Computed values

* pristine tungsten (100) surface, one impact of a neutral 15 eV He atom, normal impact, in-plane distance from the aim point 0.93 Å for outermost-layer W and 1.44 Å for W at depth 1.5 Å, sample at 0 K, depths referenced to the topmost host atom, negative outward: r2SCAN molecular dynamics (remark: one trajectory, not a mean) distance between the projectile and the closest atom at time 16.4 fs 1.74 Å, distance between the projectile and the closest atom at time 19.4 fs 1.36 Å, distance between the projectile and the closest atom at time 32.8 fs 1.43 Å, distance between the projectile and the closest atom at time 40.3 fs 1.21 Å, distance between the projectile and the closest atom at time 49.6 fs 1.74 Å, distance between the projectile and the closest atom at time 60.2 fs 3.45 Å
* pristine platinum (111) surface, one impact of a neutral 4 eV Xe atom, angle to normal: 45°, impact parameters: 0.92 Å and 1.05 Å (two top-layer Pt atoms), slab temperature: 0 K, depth origin: topmost host atom, positive downward: r2SCAN molecular dynamics (remark: one trajectory, not a mean) distance between the projectile and the closest atom at time 1.3 fs 4.44 Å, distance between the projectile and the closest atom at time 27.2 fs 3.98 Å, distance between the projectile and the closest atom at time 53.7 fs 3.55 Å, distance between the projectile and the closest atom at time 80.2 fs 3.20 Å, distance between the projectile and the closest atom at time 107.2 fs 2.92 Å, distance between the projectile and the closest atom at time 136.1 fs 2.37 Å